Simulation summary

| Formula | System | Functional | Remark | Result |
|---|---|---|---|---|
| Hf(OtBu)4 adsorbed on bare β-Mo2N(001) | adsorbed without dissociation, 0.69/nm² | vdW-DF2 | the same calculation in r2SCAN+rVV10 missed its lab check; the surface is metastable, as it has a lower form | electronic adsorption energy ΔE_ads, exothermic negative -2.31 eV |
| MoO2Cl2 adsorbed on Si(100)-(2×1), with one NH2 and one H on each dimer, and every NH2 on the same side of the row | coverage 0.85 per nm², intact | ωB97M-V//r2SCAN+rVV10 | not checked against measurements; at best metastable, as a reacted form is lower in r2SCAN+rVV10 | electronic adsorption energy ΔE_ads, exothermic negative -1.29 eV |
| 1,2,4-triazole adsorbed on dried amorphous SiO2, with strained, exposed Si and 1.4 free OH per nm² | coverage 0.69 per nm², intact | HSE06-D3//r2SCAN+rVV10 | the same calculation in r2SCAN+rVV10 missed its lab check; one small patch, and a learned potential made the glass; the surface is metastable, as it has a lower form | electronic adsorption energy ΔE_ads, exothermic negative -1.75 eV |
| SiI₄ adsorbed on the hydroxylated anatase TiO₂ (001) surface (4.7 terminal OH nm⁻²) | adsorbed without dissociation, 0.78/nm² | RPBE-D3//r2SCAN+rVV10 | not checked against measurements; the real surface's reconstruction is left out | electronic adsorption energy ΔE_ads, exothermic negative -0.74 eV |
| HBr on Ru(0001) bearing a (2×2) quarter layer of O at hcp sites | adsorbed without dissociation, 0.99/nm² | r2SCAN+rVV10 | not checked against measurements; at best metastable, as a reacted form is lower in r2SCAN+rVV10 | electronic adsorption energy ΔE_ads, exothermic negative -0.84 eV |
| NH3 adsorbed on bare Re(0001) | coverage 0.95 per nm², intact | RPBE | the same calculation in r2SCAN+rVV10 missed its lab check | electronic adsorption energy ΔE_ads, exothermic negative -0.64 eV |
| SeEt2 adsorbed on hydroxylated α-Al2O3(0001), with 15.3 bridging OH per nm² | adsorbed without dissociation, 0.73/nm² | RPBE-D3//r2SCAN+rVV10 | not checked against measurements | electronic adsorption energy ΔE_ads, exothermic negative -0.75 eV |
| HfBr₄ on the hydroxylated (-111) facet of monoclinic-phase HfO₂ bearing both terminal (2.3 nm⁻²) and bridging (2.3 nm⁻²) OH | adsorbed without dissociation, 0.76/nm² | ωB97M-V//r2SCAN+rVV10 | not checked against measurements; at best metastable, as a reacted form is lower in r2SCAN+rVV10; a bond of the surface opens | electronic adsorption energy ΔE_ads, exothermic negative -3.24 eV |
| atomic Br adsorbed on Mo(110) precovered with 5.3 I per nm² | 1.12 nm² cell | optB88-vdW//rev-vdW-DF2 | the same calculation in rev-vdW-DF2 missed its lab check on clean surfaces; the layer rearranges into a higher form than its reference, and a lower one may exist | adsorbate binding energy (negative = attractive) -3.28 eV; ΔE_ads relative to the clean surface (positive = weaker adsorption) 0.74 eV |
| GaMe3 adsorbed on bare monoclinic ZrO2(-111) | coverage 0.75 per nm², intact | rev-vdW-DF2//r2SCAN+rVV10 | not checked against measurements | electronic adsorption energy ΔE_ads, exothermic negative -1.18 eV |
| Ta(NtBu)(NEt2)3 adsorbed on bare Cu(111) | adsorbed without dissociation, 0.67/nm² | rev-vdW-DF2 | the same calculation in r2SCAN+rVV10 missed its lab check | electronic adsorption energy ΔE_ads, exothermic negative -1.20 eV |
| SiHCl₃/C54-TiSi₂(111) (Si-terminated) | - | r2SCAN+rVV10//rev-vdW-DF2 | the same calculation in rev-vdW-DF2 missed its lab check; an adsorbed state has a lower form, perhaps behind a barrier; a pose with a barely broken bond is lower; some starts fell apart, so it may be short-lived | adsorbate binding energy (negative = attractive) -0.38 eV; formation energy relative to HCl(g), SiH₄(g) and H₂(g) -2.91 eV |
| H₂S/Cl-covered GaN(0001), 3 Cl per 4 top Ga | adsorbed without dissociation, 0.95/nm² | HSE06-D3//r2SCAN+rVV10 | not checked against measurements; the slab has an unscreened polarization field; a bond of the surface opens | electronic adsorption energy ΔE_ads, exothermic negative -0.61 eV |
| (dimethylamino)trimethylsilane adsorbed on clean Pd(111) | adsorbed without dissociation, 0.95/nm² | vdW-DF2 | the same calculation in r2SCAN+rVV10 missed its lab check | electronic adsorption energy ΔE_ads, exothermic negative -0.89 eV |
| atomic Cl adsorbed on Ni/Si-terminated NiSi(111) precovered with 6.9 Cl per nm² | surface cell area 1.16 nm² | rev-vdW-DF2 | this method missed its lab check on clean surfaces; the layer rearranges into a higher form than its reference, and a lower one may exist | adsorbate binding energy (negative = attractive) -3.00 eV; ΔE_ads relative to the clean surface (positive = weaker adsorption) 0.84 eV |
| atomic F adsorbed on Mo/Si-terminated tetragonal MoSi2(110) | - | r2SCAN+rVV10//rev-vdW-DF2 | the same calculation in rev-vdW-DF2 missed its lab check | adsorbate binding energy (negative = attractive) -4.77 eV; formation energy relative to HF(g) and H₂(g) -1.10 eV |
| cyclo[CH2CH2CH2CHCH] adsorbed on Al-terminated γ-TiAl(110) | - | optB88-vdW//rev-vdW-DF2 | the same calculation in rev-vdW-DF2 missed its lab check | adsorbate binding energy (negative = attractive) -0.60 eV; formation energy relative to CH₄(g) and H₂(g) 4.20 eV |
| GaMe3 adsorbed on bare wurtzite ZnO(10-10) | coverage 0.75 per nm², intact | r2SCAN+rVV10 | not checked against measurements; partly dissociated, with a bond stretched by over 18% | electronic adsorption energy ΔE_ads, exothermic negative -1.77 eV |
| adsorbed B₂H₆ on β-Si₃N₄(0001) terminated with 6.0 F plus 6.0 NH per nm² | adsorbed without dissociation, 0.67/nm² | ωB97M-V//r2SCAN+rVV10 | not checked against measurements | electronic adsorption energy ΔE_ads, exothermic negative -0.32 eV |
| Zn adatom on Co(0001) | - | r2SCAN+rVV10//rev-vdW-DF2 | the same calculation in rev-vdW-DF2 missed its lab check | adsorbate binding energy (negative = attractive) -1.75 eV; formation energy against Zn(s) -0.08 eV |
| CHF₃ adsorbed on bare bixbyite-structured In₂O₃(111) | adsorbed without dissociation, 0.56/nm² | HSE06-D3//r2SCAN+rVV10 | not checked against measurements | electronic adsorption energy ΔE_ads, exothermic negative -0.50 eV |
| Ir(211) with adsorbed HF | - | rev-vdW-DF2 | this method missed its lab check | adsorbate binding energy (negative = attractive) -0.28 eV |
| (CH3)3SiCl adsorbed on the clean Cu₂O(111) surface | adsorbed without dissociation, 0.81/nm² | HSE06-D3//r2SCAN+rVV10 | not checked against measurements; at best metastable, as a reacted form is lower in r2SCAN+rVV10 | electronic adsorption energy ΔE_ads, exothermic negative -1.26 eV |
| SiHCl₃ adsorbed on the Si-terminated TiSi(210) surface (b < c < a) | - | rev-vdW-DF2 | this method missed its lab check; some starts fell apart, so it may be short-lived | adsorbate binding energy (negative = attractive) -1.45 eV; formation energy relative to HCl(g), SiH₄(g) and H₂(g) -3.87 eV |